HSE12s run on Ti2NiAl3 (P63/mmc) finished: DOS within ~0.4 eV of EF = 0.310 states/eV per atom, spin polarisation of the electronic states near the Fermi level = -15.31 %, largest local spin magnetic moment μ_spin = 1.182 μB
GAM run on tetragonal Pd12InSb3 (No. 123), neutral Pd_Sb (site 2 of 2), 32-atom cell finished: DOS within ~0.4 eV of EF = 0.488 states/eV per atom
DFT (PBEsol) run on trigonal LaSc2NO2 (No. 164), neutral V_Sc, 24-atom cell finished: DOS within ~0.4 eV of EF = 0.210 states/eV per atom
vdW-DF-cx run on tetragonal Ta3Nb4N7 (No. 139), B_N (site 4 of 4), 14.3% B finished: DOS within ~0.4 eV of EF = 0.397 states/eV per atom
HSE06 hybrid DFT run on kotulskite (PdTe) (No. 194), Ta_Pd, 1 in 16 finished: DOS within ~0.4 eV of EF = 0.474 states/eV per atom
DFT (PBEsol) run on rhombohedral MgScSe2 (No. 160) finished: DOS within ~0.4 eV of EF = 0.505 states/eV per atom
v2-sregTM run on Cd4SnS4Se (Cm), neutral Cd vacancy (site 4 of 4), 30-atom cell finished: DOS within ~0.4 eV of EF = 0.150 states/eV per atom
DFT (PBEsol) run on Ti5NbNi6Ag3 (Cmmm), middle pair finished: DOS within ~0.4 eV of EF = 0.857 states/eV per atom, energy of the pair relative to the two isolated defects = -0.040 eV
PBEsol+SOC run on CePt2 (Fd-3m) finished: DOS within ~0.4 eV of EF = 2.600 states/eV per atom, largest local spin magnetic moment μ_spin = 0.465 μB, maximum magnitude of the site-projected orbital moment = 0.333 μB
DFT (PBEsol) run on orthorhombic Pd11Au4In9 (No. 65), neutral V_In (10-fold site), 48-atom cell finished: DOS within ~0.4 eV of EF = 0.378 states/eV per atom
HSE06 hybrid DFT run on monoclinic La5P4Sb (No. 12), neutral V_La (next to 5 P and 1 Sb), 30-atom cell finished: DOS within ~0.4 eV of EF = 0.377 states/eV per atom
r²SCAN+SOC run on tetragonal Ba2Au4In3Sb (No. 115), neutral V_Au (site 1 of 3), 30-atom cell finished: DOS within ~0.4 eV of EF = 0.474 states/eV per atom
r2SCAN meta-GGA run on Ti3C2Si (P63/mmc), Be substituting for Si, 1 in 8 finished: DOS within ~0.4 eV of EF = 0.288 states/eV per atom
BLYP run on rhombohedral CoNi (No. 166), Cu_Co, 25% Cu finished: DOS within ~0.4 eV of EF = 1.214 states/eV per atom, spin polarisation of the electronic states near the Fermi level = -59.21 %, net spin magnetisation per cell = 6.901 μB, largest local spin magnetic moment μ_spin = 1.610 μB
HSE06 hybrid DFT run on tetragonal Ir2CoNi (No. 139) finished: DOS within ~0.4 eV of EF = 0.448 states/eV per atom, spin polarisation of the electronic states near the Fermi level = -25.31 %, largest local spin magnetic moment μ_spin = 2.401 μB
HSE06 hybrid DFT run on AlB2-type YB2 (P6/mmm), Pt substituting for Y, 1 in 18 finished: DOS within ~0.4 eV of EF = 0.229 states/eV per atom
HSE06 hybrid DFT run on cubic AuInSb (No. 216), Si_Sb, 1 in 8 (remark: doubtful) finished: DOS within ~0.4 eV of EF = 0.436 states/eV per atom
r²SCAN+D3(BJ)-ATM run on trigonal Nb2C (No. 164), Sr_Nb, 1 in 18 finished: DOS within ~0.4 eV of EF = 0.496 states/eV per atom
DFT (PBEsol) run on orthorhombic UFeSi (No. 62) finished: DOS within ~0.4 eV of EF = 1.546 states/eV per atom
MS-PBEl run on TiZr2TaSe8 (C2/m), neutral Se vacancy (site 4 of 4), 24-atom cell finished: DOS within ~0.4 eV of EF = 0.514 states/eV per atom
HISS run on tetragonal Nb4WMo3 (No. 123), Ta_Mo (site 1 of 2), 1 in 12 finished: DOS within ~0.4 eV of EF = 0.668 states/eV per atom
r²SCAN+SOC run on monoclinic La8Al2Ge (No. 12) finished: DOS within ~0.4 eV of EF = 0.988 states/eV per atom
vdW-DF-C09 run on tetragonal SrPdMnGe2 (No. 119), neutral V_Pd, 25-atom cell finished: DOS within ~0.4 eV of EF = 0.557 states/eV per atom, spin polarisation of the electronic states near the Fermi level = 10.58 %, net spin magnetisation per cell = 15.99 μB, largest local spin magnetic moment μ_spin = 3.343 μB
r2SCAN meta-GGA run on cubic ScZrRu2 (No. 225), neutral V_Sc, 32-atom cell finished: DOS within ~0.4 eV of EF = 0.616 states/eV per atom